Simulation summary

We ran harmonic transition-state theory on rev-vdW-DF2 on the reaction RhCp(CO)2* + H* → Rh(CO)2* + CpH* on Rh(111) precovered with 5.1 H per nm² (periodic surface cell of 1.57 square nanometres) (remark: this method missed its lab check on clean surfaces' barriers; only an estimate, as no saddle converged; may be too fast, as any rise to the separated fragments isn't counted) and found that its log10 of the forward rate constant in s⁻¹ at 200 °C, per site at unit coverages is -5.5, its log10 of the forward rate constant in s⁻¹ at 300 °C, per site at unit coverages is -2.3 and its log10 of the forward rate constant in s⁻¹ at 400 °C, per site at unit coverages is -0.1.

When the reaction RuH2(PF3)4* + H* → RuH(PF3)4* + H2* on Ru/Si-terminated CsCl-type RuSi(110) is calculated with harmonic transition-state theory on r2SCAN+rVV10//rev-vdW-DF2 (remark: the same calculation in rev-vdW-DF2 missed its lab check on barriers; only an estimate, as no saddle converged), the log10 of the forward rate constant in s⁻¹ at 200 °C, per site at unit coverages is 8.7, the log10 of the forward rate constant in s⁻¹ at 300 °C, per site at unit coverages is 9.4, the log10 of the forward rate constant in s⁻¹ at 400 °C, per site at unit coverages is 9.9 and the common logarithm of the rate constant of the back reaction in s⁻¹ per site, at 300 °C and unit coverages is 9.3.

When CHNH2* → NH2* + CH* on Al/Sc-terminated Al3Sc(111) is calculated with harmonic transition-state theory on RPBE//rev-vdW-DF2, the 200 °C forward rate constant, log10(k/s⁻¹) is 3.0, the 300 °C forward rate constant, log10(k/s⁻¹) is 4.9, the 400 °C forward rate constant, log10(k/s⁻¹) is 6.2 and the common logarithm of the rate constant of the back reaction in s⁻¹ per site, at 300 °C and unit coverages is 1.3.

We ran harmonic transition-state theory on rev-vdW-DF2 on the reaction SiI2N(C(CH3)(NCH3))(CH3)* → SiIN(C(CH3)(NCH3))(CH3)* + I* on Sc/Si-terminated ScSi(010) (axes c < a < b) (remark: this method missed its lab check on barriers; the program warned about an electronic state; the saddle is mainly another motion than the bond's breaking) and found that its 200 °C forward rate constant, log10(k/s⁻¹) is 12.0, its 300 °C forward rate constant, log10(k/s⁻¹) is 12.1, its 400 °C forward rate constant, log10(k/s⁻¹) is 12.2 and its common logarithm of the rate constant of the back reaction in s⁻¹ per site, at 300 °C and unit coverages is -3.9.

When the reaction Ru(cymene)(tmm)* → Ru(cyclo[C(C(CH3)2)CHCHC(CH3)CHCH])(tmm)* + H* on Ru(0001) (cymene: p-cymene, tmm: trimethylenemethane) is calculated with harmonic transition-state theory on r2SCAN+rVV10//rev-vdW-DF2 (remark: the same calculation in rev-vdW-DF2 missed its lab check on barriers), the 200 °C forward rate constant, log10(k/s⁻¹) is 11.9, the 300 °C forward rate constant, log10(k/s⁻¹) is 12.0, the 400 °C forward rate constant, log10(k/s⁻¹) is 12.2, the common logarithm of the rate constant of the back reaction in s⁻¹ per site, at 300 °C and unit coverages is -18.4 and the log10 of the probability of reaction per surface impingement from the gas at 300 °C is 0.0.

We ran harmonic transition-state theory on RPBE//rev-vdW-DF2 on the reaction Ti(CH3CH(CH3)O)* → Ti(CH3C(CH3)O)* + H* on Si-terminated C54-TiSi2(111) (remark: the barrier may be too low, as DFT didn't follow the whole path; the saddle is mainly another motion than the bond's breaking) and found that its 200 °C forward rate constant, log10(k/s⁻¹) is 0.1, its 300 °C forward rate constant, log10(k/s⁻¹) is 2.4, its 400 °C forward rate constant, log10(k/s⁻¹) is 4.0 and its common logarithm of the rate constant of the back reaction in s⁻¹ per site, at 300 °C and unit coverages is 9.4.

We ran harmonic transition-state theory on r2SCAN+rVV10//rev-vdW-DF2 on the step in which adsorbed CH3C(CH)N and adsorbed O react to give adsorbed CH3C(C)N and adsorbed OH on Mo(321) (remark: the same calculation in rev-vdW-DF2 missed its lab check on barriers) and found that its log10 of the forward rate constant in s⁻¹ at 200 °C, per site at unit coverages is -0.9, its log10 of the forward rate constant in s⁻¹ at 300 °C, per site at unit coverages is 1.5, its log10 of the forward rate constant in s⁻¹ at 400 °C, per site at unit coverages is 3.2 and its common logarithm of the rate constant of the back reaction in s⁻¹ per site, at 300 °C and unit coverages is 5.4.

We ran harmonic transition-state theory on r2SCAN+rVV10//rev-vdW-DF2 on the surface reaction CH3C(C)CH(a) → CH3CC(a) + CH(a) over Al-terminated TiAl(110) (γ phase) (remark: the same calculation in rev-vdW-DF2 missed its lab check on barriers; the slab's lower magnetic state isn't used) and found that its 200 °C forward rate constant, log10(k/s⁻¹) is 8.0, its 300 °C forward rate constant, log10(k/s⁻¹) is 8.8, its 400 °C forward rate constant, log10(k/s⁻¹) is 9.3 and its common logarithm of the rate constant of the back reaction in s⁻¹ per site, at 300 °C and unit coverages is 3.8.

We ran harmonic transition-state theory on RPBE//rev-vdW-DF2 on SiI2N(CH3)2* → N(CH3)2* + SiI2* on Si-terminated tetragonal MoSi2(112) and found that its 200 °C forward rate constant, log10(k/s⁻¹) is 11.8, its 300 °C forward rate constant, log10(k/s⁻¹) is 12.0 and its 400 °C forward rate constant, log10(k/s⁻¹) is 12.2.

We ran harmonic transition-state theory on optB88-vdW//rev-vdW-DF2 on CH3Cl* → CH3* + Cl* on the Si-terminated CoSi2(111) surface (remark: the same calculation in rev-vdW-DF2 missed its lab check on barriers) and found that its 200 °C forward rate constant, log10(k/s⁻¹) is 1.5, its 300 °C forward rate constant, log10(k/s⁻¹) is 3.3, its 400 °C forward rate constant, log10(k/s⁻¹) is 4.5, its common logarithm of the rate constant of the back reaction in s⁻¹ per site, at 300 °C and unit coverages is -7.0 and its log10 of the probability of reaction per surface impingement from the gas at 300 °C is -8.3.

We ran harmonic transition-state theory on rev-vdW-DF2 on the reaction H2* + Cl* → HCl* + H* on Al/Ir-terminated IrAl(110) (remark: this method missed its lab check on barriers; only an estimate, as no saddle converged) and found that its log10 of the forward rate constant in s⁻¹ at 200 °C, per site at unit coverages is -4.0, its log10 of the forward rate constant in s⁻¹ at 300 °C, per site at unit coverages is -1.6, its log10 of the forward rate constant in s⁻¹ at 400 °C, per site at unit coverages is 0.1 and its common logarithm of the rate constant of the back reaction in s⁻¹ per site, at 300 °C and unit coverages is 1.5.

When the reaction TiNI2* → TiI2* + N* on N/Ti-terminated TiN(100) is calculated with harmonic transition-state theory on r2SCAN+rVV10//rev-vdW-DF2 (remark: the same calculation in rev-vdW-DF2 missed its lab check on barriers; a much lower path may exist), the 200 °C forward rate constant, log10(k/s⁻¹) is -25.7, the 300 °C forward rate constant, log10(k/s⁻¹) is -19.0, the 400 °C forward rate constant, log10(k/s⁻¹) is -14.3 and the common logarithm of the rate constant of the back reaction in s⁻¹ per site, at 300 °C and unit coverages is 7.0.